First-principles data

At the r2SCAN level, NiRhPt2 (I4/mmm) shows a Ni 3d orbital occupancy per atom of 8.7, an EF-referenced center of mass of the occupied Ni 3d partial DOS of -1.99 eV, a Rh 4d orbital occupancy per atom of 8.2, an EF-referenced center of mass of the occupied Rh 4d partial DOS of -2.82 eV, a Pt 5d orbital occupancy per atom of 8.9 and an EF-referenced center of mass of the occupied Pt 5d partial DOS of -3.74 eV.